Computed values

Task: estimate the r²SCAN result for tetragonal MoW2N3 (P4mm).
Answer: volumetric mass density 12.19 g cm⁻³, energy relative to the most stable decomposition products 36 meV/atom, cohesive energy E_c 6.46 eV/atom and DOS(E_F) 0.28 per eV per atom

Task: estimate the r²SCAN result for orthorhombic La3CSb (Cmmm) (remark: the magnetic order is undecided).
Answer: magnetic moment 0.1 μB per atom

Task: estimate the r²SCAN result for the (110) surface of La5Nd3O12 (I213).
Answer: surface energy γ 1.0 J m⁻²

Task: estimate the DD-RSH-CAM with spin-orbit coupling result for K2ScSbSe4 (R-3m).
Answer: calculated electronic band gap 1.6 eV

Q: What does r²SCAN give for Pt4Si (P4/nmm)?
A: The volumetric mass density is 17.44 g cm⁻³, the energy relative to the most stable decomposition products is 4 meV/atom, the cohesive energy E_c is 5.94 eV/atom and the DOS(E_F) is 0.45 per eV per atom.

Q: What does HSE give for cubic MoMgRa2O6 (Fm-3m)?
A: The calculated smallest direct gap is 3.51 eV.

Task: estimate the r²SCAN+U+rVV10 result for CuO (P21/c).
Answer: ΔE_f -0.8 eV/atom
Experiment gives CuO (tenorite, C2/c) a formation enthalpy of -157.3 kJ/mol (298 K).

Q: What does r²SCAN+rVV10 give for rhombohedral RuNaRb3Br6 (R-3c)?
A: The magnetic moment is 0.0 μB per atom.